monoclinic NaLi2Tl2Br5 (sodium lithium thallium bromide) in Cm, No. 8 was studied in DFT (PBEsol) (remark: doubtful: the cell and its end members may not have kept one structure), where its alloy formation enthalpy from the C2/m parent compounds Na3Tl2Br5 and Li3Tl2Br5 equals 11.47 meV atom⁻¹.
monoclinic Na2LiTl2Br5 (sodium lithium thallium bromide) in C2/m, No. 12 was studied in HSE06 hybrid DFT (remark: doubtful: the cell and its end members may not have kept one structure), where its alloy formation enthalpy from the C2/m parent compounds Na3Tl2Br5 and Li3Tl2Br5 equals 24.32 meV atom⁻¹.